DFT results

When the H-C pair (H<sub>i</sub>–C<sub>B</sub>) in h-boron nitride is calculated with DFT (r2SCAN), the transition level above valence band (+2/0) is 0.80 eV.
When Si on Al's site next to a vacancy of Al in alpha-Al2O3 (space group R-3c) is calculated with hybrid DFT (HSE06) (remark: Si_Al–v_Al(+3) can rearrange into a lower defect; the host may rearrange around Si_Al–v_Al(+3); Si_Al–v_Al can rearrange into a lower defect; v_Al(+3) can rearrange into a lower defect; the host may rearrange around v_Al(+3); v_Al can rearrange into a lower defect), the binding energy (positive if they attract) (Fermi level at the valence band's top) is -0.43 eV.